## LaY3Sb2Se2 (space group Pm), -1% biaxial strain in the (100) plane
HSE06 results
calculated energy band gap: 0.00 eV

## Mg2Cd3S2Te3 (space group Imm2)
r2SCAN results
density ρ: 4.589 g/cc
⟨d_NN⟩: 2.609 angstrom
lattice parameter a: 4.415 angstrom
b: 22.16 angstrom
c: 6.161 angstrom
mean bond length between the Mg site and its 4 nearest neighbours: 2.694 angstrom